Computed values

Task: estimate the phonons at Γ and the response to a field (r2SCAN+rVV10) result for RhTe6Cl3 (space group R-3c, no. 167).
Answer: static dielectric constant used in AMSET 23.9 and effective polar phonon energy 19 meV

Q: What does phonons at Γ and the response to a field (r2SCAN+D4) give for AuAsS (space group Pca21, no. 29)?
A: The static dielectric constant used in AMSET is 15.7 and the effective polar phonon energy is 17 meV.